DFT results

r²SCAN+rVV10 gives the band of the skeletal bend at CH bonded to two C (mixed with the C-C stretch of CH bonded to two C; skeletal bend at C bonded to two C and Si; the highest in wavenumber of 3 such; one mode per cell) at the reacting site after the step O-H* + SiPh(OMe)3 → O-SiPh(OMe)2* + MeOH on amorphous SiO$_{2}$ with a surface OH density of 4.1 nm⁻² (1.5 nm² cell) (remark: such values missed their lab check in r2SCAN+rVV10; one small patch, and a learned potential made the glass; the product may have lower forms) a harmonic normal-mode frequency of 1015 1/cm and a harmonic frequency with H replaced by D of 971 1/cm.
RPBE at r²SCAN's lattice predicts that a nearest-neighbor Sc$_{\mathrm{Zr}}$–H$_{\mathrm{i}}$ pair in monoclinic ZrO$_{2}$ (P2$_{1}$/c, #14) (charge 0, C1 symmetry, local vibrational mode: the 3rd highest of 3, a bend or wag of H across its bond to O) (remark: may lie within the host's longitudinal optical band) has a mode frequency (harmonic) of 806 1/cm.
RPBE at r²SCAN's lattice gives a nearest-neighbor B$_{\mathrm{Al}}$–O$_{\mathrm{N}}$ pair in wurtzite AlN (P6$_{3}$mc, #186) (charge +1, Cs symmetry, local vibrational mode: the 2nd highest of 2) (remark: may lie within the host's longitudinal optical band) a mode frequency (harmonic) of 960 1/cm.
r²SCAN+rVV10 predicts that the band of the Si-C stretch of CH3 bonded to Si (mixed with the rock of CH3 bonded to Si; bend of NH bonded to two Si; one mode per cell) at the reacting site after the step N-H* + SiMe3Cl → N-SiMe3* + HCl on β-Si$_{3}$N$_{4}$(0001) with 6.0 NH$_{2}$/nm² and 6.0 NH/nm² (1.5 nm² cell) (remark: such values missed their lab check in r2SCAN+rVV10; the product may have lower forms; less sure, as it couples to atoms that were held) has a harmonic normal-mode frequency of 704 1/cm.
rev-vdW-DF2 gives the band of the wag of CH2 bonded to C and N (mixed with the umbrella of CH3 bonded to C; one mode per cell) at the reacting site after the step Si-H* + Hf(NEtMe)4 → Si-NEtMe* + HfH(NEtMe)3 on H/Si(100)-(2×1) at 1 ML coverage (one H on each dimerized Si) (1.2 nm² cell) (remark: the product may have lower forms) a harmonic normal-mode frequency of 1338 1/cm.
ωB97X-D3(BJ) predicts that gaseous TiHCl⁻ (quartet, anion of: chlorohydridotitanium) (remark: a ground state's spin is unsure) has a vibrational wavenumber in the harmonic approximation (mode 1 out of 3, lowest first) of 173 1/cm, a vibrational wavenumber in the harmonic approximation (mode 2 out of 3, lowest first) of 314 1/cm and a vibrational wavenumber in the harmonic approximation (mode 3 out of 3, lowest first) of 1274 1/cm.
r²SCAN+rVV10 predicts that the band of the O-H stretch of OH bonded to two Hf (one mode per cell) at the reacting site after the step O-H* + HfCl4 → O-HfCl3* + HCl on hydroxylated ($\bar{1}$11) surface of monoclinic HfO$_{2}$ with 2.3 terminal OH/nm² and 2.3 bridging OH/nm² (1.3 nm² cell) (remark: such values missed their lab check in r2SCAN+rVV10; the product may have lower forms) has a harmonic normal-mode frequency of 3787 1/cm, a Morse estimate of the anharmonic vibrational wave number of 3598 1/cm and a harmonic frequency with H replaced by D of 2757 1/cm.
rev-vdW-DF2 predicts that the band of the umbrella of CH3 bonded to Si (3 modes per cell) at the reacting site after the step O-H* + SiMe3(NMe2) → O-SiMe3* + HNMe2 on amorphous Al2O3 with 7.2 OH per nm² (1.1 nm² cell) (remark: such values missed their lab check in r2SCAN+rVV10; one small patch, and a learned potential made the glass; the product may have lower forms) has an intensity-weighted band centre (harmonic) of 1222 1/cm.